First-principles data

Compound  Symmetry  Theory  Shear modulus of elasticity [GPa]  Young's modulus [GPa]
Tm<sub>3</sub>GeC  #63  r²SCAN  58  143